[ωB97X-D3(BJ)] gas-phase protonolysis TS for SiBr(NH2)3 + NH3 → Si(NH2)4 + HBr, step 1 of the 2-step path with 2S+1 = 1: interatomic distance R(Si-Br) for the bond cleaved during the reaction = 2.46 Å, Si-Br MBO (bond broken on reaction) = 0.81, interatomic distance R(H-N) for the bond cleaved during the reaction = 1.02 Å, H-N MBO (bond broken on reaction) = 0.96, r_Si–N (bond formed during the reaction) = 2.06 Å, Mayer bond order of the Si–N bond formed in the reaction = 0.57